First-principles data

Formula, System, Method, Remark, "k_ion (Maxwellian electrons, kBT = 2 eV) [m³/s]", "k_ion (Maxwellian electrons, kBT = 3 eV) [m³/s]", "k_ion (Maxwellian electrons, kBT = 5 eV) [m³/s]", "k_ion (Maxwellian electrons, kBT = 10 eV) [m³/s]"
gaseous Ti(OtBu)2, name: bis(tert-butoxo)titanium, binary-encounter-Bethe (BEB) theory on G0W0 levels//ωB97X-D3(BJ), not checked against measurements, 1.2e-15, 7.5e-15, 4.4e-14, 2.2e-13
gaseous SiH2(OSiMe3), name: dihydrido(trimethylsiloxo)silicon, binary-encounter-Bethe (BEB) theory on G0W0 levels//ωB97X-D3(BJ), not checked against measurements, 5e-16, 3.8e-15, 2.5e-14, 1.3e-13